Compound & Space group & Method & Average distance from the V site to its first coordination shell [angstrom] \\
\hline
Pt₃NiV₂Si₂ & #6 & PBE & 2.689 \\